First-principles data

Task: estimate the MACE-MPA-0 (machine-learned potential) result for Ca3Zn3B2N6 (I4mm) (remark: doubtful: the cell and its end members may not have kept one structure).
Answer: mixing enthalpy with respect to P4/mmm Ca3BN3 and P4/mmm Zn3BN3 31.64 meV per atom